DFT results

Within EAM (force field), WMo (No. 25) (+1.2% uniaxial strain along [010]) is found to have a strain energy per atom of 2.513 meV/atom and a longitudinal stress in uniaxial tension (+) or compression (−) of 4.243 GPa.